1. α-cristobalite SiO2(101) with 4.9 single silanols per nm², C atom (in a molecule with no bond to the surface; bonded to 2 H, N and C) of intact adsorbed (3-aminopropyl)triethoxysilane, coverage 0.61 per nm²: HSE06 ΔSCF on r²SCAN+rVV10 geometries (remark: its lab check passed, but had no case like this) E$_{B}$(C 1s) (adsorbate-free surface E$_{vac}$ = 0, calibrated to one experimental line) 291.53 eV